According to GGA-PBE, 6H-SiC (P63mc) (+0.5% uniaxial strain along [11-20]) has a mean transverse strain of -0.072 %.
According to GGA-PBEsol, Li₂MnTa₃O₈ (R3m) (+1% axial strain in the [0001] direction) has a mean transverse strain of -0.238 %.
At the GGA-PBEsol level, Ta₂TiC₃ (P-3m1) (+3% axial strain in the [0001] direction) shows a mean transverse strain of -0.720 %.
At the GGA-PBEsol level, wurtzite CdTe (+1.5% axial strain in the [1-100] direction) shows a mean transverse strain of -0.505 %.
According to GGA-PBE, PdNiAs (P-62m) (+2.4% axial strain in the [11-20] direction) has a mean transverse strain of -0.930 %.
At the GGA-PBE level, Pt4CuAl10 (I4/mmm) (-1.2% uniaxial strain along [110]) shows a mean transverse strain of 0.440 %.
According to r²SCAN, wurtzite AlSb (P63mc) (-1.5% uniaxial strain along [0001]) has a mean transverse strain of 0.287 %.
According to GGA-PBEsol, Mg₂ZnCdO₄ (P-4m2) (+1% axial strain in the [110] direction) has a mean transverse strain of -0.434 %.
At the GGA-PBE level, FePd2PtNi4 (P4mm) (+2.25% uniaxial strain along [001]) shows a mean transverse strain of -0.841 %.
At the PBE+D3(BJ) level, Tl2Al2SSe3 (P3m1) (-0.8% uniaxial strain along [1-100]) shows a mean transverse strain of 0.206 %.
At the PBE+D3(BJ) level, Tl₂Ga₂Se₃Te (P3m1) (-2.4% axial strain in the [11-20] direction) shows a mean transverse strain of 0.671 %.
According to PBE+D3(BJ), InGa₇Se₇S (P3m1) (-1% axial strain in the [11-20] direction) has a mean transverse strain of 0.224 %.
At the r²SCAN level, LaYLu₂O₆ (Pm) (-1% axial strain in the [100] direction) shows a mean transverse strain of 0.251 %.
At the LDA level, Cd3SeTe2 (P3m1) (-1.2% uniaxial strain along [0001]) shows a mean transverse strain of 0.377 %.
At the GGA-PBE level, Sn₅S₂Se₃ (R-3m) (-3% axial strain in the [100] direction) shows a mean transverse strain of 0.954 %.
According to GGA-PBE, Fe₇Co₄Ni₃ (P4/mmm) (+2% axial strain in the [001] direction) has a mean transverse strain of -1.012 %.